r2SCAN+SOC run on YScCo₄B₄ (P4/mmm, No. 123), La on the Y site (La_Y), site fraction 1/4 (remark: doubtful: it includes the strain energy of another functional's geometry) finished: substitution energy = 0.8 eV
PBE+D3 run on InGa₂N₃ (R3, No. 146), Al on the In site (Al_In) (site 2 of 2), site fraction 1/4 (remark: doubtful: it includes the strain energy of another functional's geometry) finished: substitution energy = -3.4 eV
AM05 run on YCI, Te on the I site (Te_I) in a sheet, site fraction 1/8 (remark: doubtful: it includes the strain energy of another functional's geometry) finished: substitution energy = 1.3 eV
LDA run on HfSiC₂ (P1, No. 1), P on the C site (P_C) (site 6 of 8), site fraction 1/16 (remark: doubtful: it includes the strain energy of another functional's geometry) finished: substitution energy = -0.2 eV
PET-OMat-S (machine-learned potential) run on HfZrTiN3 (P3m1), Mo substituting for Hf, 1 in 4 finished: substitution energy = 2.9 eV
r²SCAN run on SiGe (I-4m2), In substituting for Si (next to 2 Ge and 2 Si), 1 in 15 finished: substitution energy = 1.0 eV
GGA-PBE run on BaMg₂Bi₂ (P3̄m1, No. 164), La on the Ba site (La_Ba), site fraction 1/6 (remark: doubtful) finished: substitution energy = 0.8 eV
r²SCAN run on Cd₄Zn₂SSe₅ (P3m1, No. 156), Au on the Zn site (Au_Zn) (site 2 of 2), site fraction 1/6 finished: substitution energy = 2.5 eV
LDA run on SnPtS2Se2 (P3m1), Sb substituting for S (site 2 of 2), 1 in 8 (remark: doubtful: it includes the strain energy of another functional's geometry) finished: substitution energy = 1.5 eV
r²SCAN run on Bi3SbSe3Te3, As substituting for Se (next to 3 Bi) in a sheet, 1 in 6 finished: substitution energy = 1.6 eV
r²SCAN run on ZnAlGaSe₄ (I4̄, No. 82), In on the Ga site (In_Ga), site fraction 1/5 finished: substitution energy = 0.1 eV
r2SCAN+D3(BJ)-ATM run on GaAl2PAs2 (Cm), Te substituting for P, 1 in 6 (remark: doubtful) finished: substitution energy = 1.7 eV